{"formula": "rhombohedral CoV3Hf2", "sg": "R-3m, rhombohedral", "case": "P = 10 GPa", "xc": "SCAN", "computed band gap [eV]": 0.00}
{"formula": "monoclinic MoHf5C4N2", "sg": "C2/m, monoclinic", "xc": "r2SCAN", "D_calc [g/cm^3]": 12.50, "mean NN distance [Å]": 2.244, "lattice parameter a [Å]": 16.62, "cell length b [Å]": 3.226, "lattice constant c [Å]": 5.593, "β (conventional cell) [deg]": 109.5}
{"formula": "Ru3RhCo6", "sg": "P3m1", "case": "+4.5% uniaxial strain along [1-100], other dimensions held", "xc": "HSE06", "DOS within ~0.2 eV of EF [states/eV per atom]": 0.442, "spin polarization around the Fermi energy [%]": -12.18, "largest on-site spin moment [μ_B]": 2.257}
{"formula": "orthorhombic Pd6TiY", "sg": "Pmm2, orthorhombic", "xc": "PBEsol", "compression modulus [GPa]": 166}
{"formula": "monoclinic V2HgZnO7", "sg": "C2/m, monoclinic", "case": "C2 ordering, 67% unlike pairs", "xc": "HSE06", "median energy of optical transitions [eV]": 7.054}
{"formula": "trigonal Cu2ScLaO4", "sg": "P-3m1, trigonal", "xc": "SevenNet-l3i5 (machine-learned potential)", "volume [Å^3/atom]": 15.8}
{"formula": "monoclinic CoMn2S2O4", "sg": "Cm, monoclinic", "case": "+1.6% [010] uniaxial strain", "xc": "r2SCAN+rVV10", "longest Co–neighbour distance in the first coordination sphere [Å]": 1.905, "mean transverse normal strain [%]": -0.506}
{"formula": "PtPd3Fe4", "sg": "I4/mmm", "xc": "PBEsol", "volume [Å^3/atom]": 13.2}
{"formula": "cubic lanthanum polonide", "sg": "Fm-3m, cubic", "xc": "r2SCAN", "remark": "doubtful", "formation energy per atom [eV/atom]": -1.49}
{"formula": "cubic CoOsBa2O6", "sg": "Fm-3m, cubic", "xc": "r2SCAN", "remark": "not the ground state; doubtful: the cell isn't fully relaxed", "formation energy per atom [eV/atom]": -2.07}
{"formula": "tetragonal GaCuMg4", "sg": "I422, tetragonal", "case": "biaxial ε∥ = +2.4%, (110) plane", "xc": "r2SCAN", "lattice parameter a [Å]": 6.619, "lattice constant c [Å]": 5.333, "D_calc [g/cm^3]": 3.278, "mean NN distance [Å]": 2.760, "shortest Cu–neighbor distance in the first coordination shell [Å]": 2.667, "longest Cu–neighbour distance in the first coordination sphere [Å]": 2.832}
{"formula": "Zr2NbSb", "sg": "P4/mmm", "xc": "PBEsol+DMFT", "largest persistent d-electron local moment in the paramagnet [μ_B]": 0.145, "largest instantaneous d-shell moment m_inst [μ_B]": 1.719, "quasiparticle mass renormalization": 1.061}
{"formula": "NaMnAsO4", "sg": "I-4", "case": "spins up-up-down", "xc": "MS-PBEl", "magnetization M [μ_B/atom]": 0.24}
{"formula": "rhombohedral ScNaTe2", "sg": "R-3m, rhombohedral", "xc": "MACE-MPA-0 (machine-learned potential)", "volume [Å^3/atom]": 29.4}
{"formula": "Ga4SiC4", "sg": "P63mc", "case": "+1.5% biaxial strain in the (0001) plane, other dimensions held", "xc": "r2SCAN", "remark": "doubtful: two programs disagree under PBEsol", "E(ε) − E(0) [meV per atom]": 7.728}
{"formula": "tetragonal ordered Sr0.5Ca0.5SnO3", "sg": "P4/mmm, tetragonal", "xc": "SCAN+rVV10", "remark": "doubtful", "directional harmonic mean hole mass ⟨1/mh*⟩⁻¹ [mₑ]": 1.024}